{"formula": "TiTa", "sg": "Cmmm", "case": "(001) in-plane biaxial strain of +1%", "xc": "PBEsol", "maximum first-shell bond length around titanium [Å]": 2.835, "strain along the (001) plane normal [%]": -1.285}
{"formula": "ordered Hf0.5Ti0.5Ge", "sg": "Amm2", "case": "(001) in-plane biaxial strain of +2%", "xc": "PBEsol", "maximum first-shell bond length around titanium [Å]": 3.027, "strain along the (001) plane normal [%]": -2.556}
{"formula": "TiGeSi2N4O2", "sg": "P1", "case": "uniaxial [010] strain of +2%", "xc": "PBEsol", "maximum first-shell bond length around titanium [Å]": 1.915, "strain averaged over the two transverse directions [%]": -0.621}
{"formula": "Ti2NbN3", "sg": "Immm", "case": "uniaxial [100] strain of -1.5%", "xc": "PBE", "maximum first-shell bond length around titanium [Å]": 2.161, "strain averaged over the two transverse directions [%]": 0.429}
{"formula": "Ti3VSi8", "sg": "Amm2", "case": "(001) in-plane biaxial strain of -2.4%", "xc": "r2SCAN", "maximum first-shell bond length around titanium [Å]": 2.816, "strain along the (001) plane normal [%]": 1.698}
{"formula": "La3TiAl2O9", "sg": "Cmmm", "case": "(001) in-plane biaxial strain of +1.6%", "xc": "r2SCAN", "maximum first-shell bond length around titanium [Å]": 2.023, "strain along the (001) plane normal [%]": -1.321}
{"formula": "CaPbTi2O5S", "sg": "Amm2", "xc": "PBE", "maximum first-shell bond length around titanium [Å]": 1.953}
{"formula": "Hf2Zr2TiN5", "sg": "Immm", "case": "-2% biaxial strain in the (010) plane", "xc": "PBEsol", "maximum first-shell bond length around titanium [Å]": 2.257, "strain along the (010) plane normal [%]": 0.848}
{"formula": "HfZrTi2O8", "sg": "C222", "case": "+3% biaxial strain in the (001) plane", "xc": "PBE", "maximum first-shell bond length around titanium [Å]": 2.018, "strain along the (001) plane normal [%]": -3.489}
{"formula": "Na2TiO3", "sg": "C2/c", "case": "uniaxial [001] strain of +0.5%", "xc": "PBEsol", "maximum first-shell bond length around titanium [Å]": 2.012, "strain averaged over the two transverse directions [%]": -0.058}
{"formula": "BaSrTi2O6", "sg": "Pm", "case": "uniaxial [100] strain of -3%", "xc": "PBE", "maximum first-shell bond length around titanium [Å]": 2.390, "strain averaged over the two transverse directions [%]": 1.381}
{"formula": "LiAlTi2O6", "sg": "Pmm2", "case": "at 3 GPa", "xc": "PBE", "maximum first-shell bond length around titanium [Å]": 1.909, "dilatation ΔV/V [%]": -10.69}
{"formula": "ZrTi6N7", "sg": "C2/m", "case": "(001) in-plane biaxial strain of +1.6%", "xc": "r2SCAN", "maximum first-shell bond length around titanium [Å]": 2.246, "strain along the (001) plane normal [%]": -0.979}
{"formula": "Zr3TiN2", "sg": "Pm", "case": "+1.2% biaxial strain in the (010) plane", "xc": "PBEsol", "maximum first-shell bond length around titanium [Å]": 2.130, "strain along the (010) plane normal [%]": -0.639}
{"formula": "TiO2(B)", "sg": "C2/m", "case": "+1.6% biaxial strain in the (001) plane", "xc": "PBEsol", "maximum first-shell bond length around titanium [Å]": 2.136, "strain along the (001) plane normal [%]": -1.155}
{"formula": "ordered Zr0.5Ti0.5O2", "sg": "Pmn2_1", "case": "(010) in-plane biaxial strain of -0.8%", "xc": "PBEsol", "maximum first-shell bond length around titanium [Å]": 1.981, "strain along the (010) plane normal [%]": 0.903}
{"formula": "TiPtSi2", "sg": "P2_1/m", "case": "(001) in-plane biaxial strain of +1.5%", "xc": "PBEsol", "maximum first-shell bond length around titanium [Å]": 2.985, "strain along the (001) plane normal [%]": -1.464}
{"formula": "Hf2ZrTiO8", "sg": "C222", "case": "(001) in-plane biaxial strain of +1.5%", "xc": "PBEsol", "maximum first-shell bond length around titanium [Å]": 2.052, "strain along the (001) plane normal [%]": -1.831}
{"formula": "NbWTi2O8", "sg": "Immm", "case": "uniaxial [100] strain of +1.5%", "xc": "r2SCAN", "maximum first-shell bond length around titanium [Å]": 1.995, "strain averaged over the two transverse directions [%]": -0.472}
{"formula": "ordered Zr0.5Ti0.5Cl4", "sg": "P2", "case": "(001) in-plane biaxial strain of +0.5%", "xc": "r2SCAN+D3(BJ)", "maximum first-shell bond length around titanium [Å]": 2.571, "strain along the (001) plane normal [%]": -0.183}
{"formula": "ordered Hf0.75Ti0.25O2", "sg": "P2/m", "case": "(100) in-plane biaxial strain of +0.5%", "xc": "PBE", "maximum first-shell bond length around titanium [Å]": 2.035, "strain along the (100) plane normal [%]": -0.607}
{"formula": "PbTiO4", "sg": "Cmmm", "xc": "LDA", "maximum first-shell bond length around titanium [Å]": 1.976}
{"formula": "NbTi3Ge4", "sg": "Pmmm", "xc": "PBEsol", "maximum first-shell bond length around titanium [Å]": 3.003}
{"formula": "NbTi3Si2Ge2", "sg": "Pmmm", "case": "at 5 GPa", "xc": "PBEsol", "maximum first-shell bond length around titanium [Å]": 2.916, "dilatation ΔV/V [%]": -3.389}
{"formula": "ordered Hf0.5Ti0.5I4", "sg": "P2", "case": "uniaxial [100] strain of +1%", "xc": "PBE+D3(BJ)", "maximum first-shell bond length around titanium [Å]": 2.950, "strain averaged over the two transverse directions [%]": -0.217}
{"formula": "TiNbGe2", "sg": "Amm2", "xc": "PBEsol", "maximum first-shell bond length around titanium [Å]": 3.058}
{"formula": "TiAlAs", "sg": "Fdd2", "case": "(001) in-plane biaxial strain of +2.4%", "xc": "r2SCAN", "maximum first-shell bond length around titanium [Å]": 2.952, "strain along the (001) plane normal [%]": -0.647}
{"formula": "ordered Zr0.25Ti0.75Si", "sg": "Pm", "case": "uniaxial [010] strain of -1%", "xc": "PBE", "maximum first-shell bond length around titanium [Å]": 2.877, "strain averaged over the two transverse directions [%]": 0.301}
{"formula": "ordered Hf0.25Ti0.75O2", "sg": "Cmmm", "case": "uniaxial [010] strain of +0.75%", "xc": "PBEsol", "maximum first-shell bond length around titanium [Å]": 2.031}
{"formula": "Pb2SnTiO6", "sg": "Amm2", "case": "(001) in-plane biaxial strain of -1%", "xc": "PBEsol", "maximum first-shell bond length around titanium [Å]": 2.376, "strain along the (001) plane normal [%]": 1.876}
{"formula": "Ti2HfCN2", "sg": "Imm2", "case": "uniaxial [100] strain of +0.5%", "xc": "PBEsol", "maximum first-shell bond length around titanium [Å]": 2.214, "strain averaged over the two transverse directions [%]": -0.113}
{"formula": "ordered Hf0.5Ti0.5S2", "sg": "P2/m", "case": "at 1 GPa", "xc": "PBE+D3(BJ)", "maximum first-shell bond length around titanium [Å]": 2.432, "dilatation ΔV/V [%]": -2.396}